Computed values

Compound  Space group  Theory  Result
TaNb2Ru3  Pmma, No. 51  DFT-r2SCAN  average volume per atom 16 Å³/atom
Ag2CdSiS4  Pc, No. 7  r²SCAN+rVV10  bulk modulus 63 GPa